First-principles data

Task: estimate the PBEsol on r²SCAN geometries result for dissolved Zn in Pd2Si [P-62m] (rich limits set by the pure elements or spontaneous vacancies, ignoring other compounds) (remark: not checked against measurements; this route is in doubt).
Answer: Q_int (equilibrium, Pd-rich, from the most stable site) 5.05 eV and Q_int (equilibrium, Si-rich, from the most stable site) 3.94 eV

Q: What does r²SCAN give for V solute in iridium(IV) oxide [P42/mnm, No. 136] (chemical potentials bounded by the elemental phases or spontaneous vacancy formation, competing compounds not considered) (remark: not checked against measurements)?
A: The Q_int (equilibrium, Ir-rich, from the most stable site) is 4.43 eV and the Q_int (equilibrium, O-rich, from the most stable site) is 7.29 eV.

Task: estimate the r²SCAN result for dissolved Mn in NiSi2 [Fm-3m] (rich limits set by the pure elements or spontaneous vacancies, ignoring other compounds) (remark: not checked against measurements).
Answer: Q_int (equilibrium, Ni-rich, from the most stable site) 5.07 eV and Q_int (equilibrium, Si-rich, from the most stable site) 5.40 eV

Task: estimate the optB86b-vdW on r²SCAN geometries result for Fe solute in trinickel silicide [Pm-3m, No. 221] (chemical potentials bounded by the elemental phases or spontaneous vacancy formation, competing compounds not considered) (remark: not checked against measurements).
Answer: Q_int (equilibrium, Ni-rich, from the most stable site) 4.05 eV and Q_int (equilibrium, Si-rich, from the most stable site) 4.16 eV